{"formula": "monoclinic HfTa₂WC₄", "sg": "P2/m", "xc": "r²SCAN", "remark": "doubtful: the cell and its end members may not have kept one structure", "energy of mixing from Ta3WC4 and Hf3WC4 in the R-3m structure [meV/atom]": -20.91}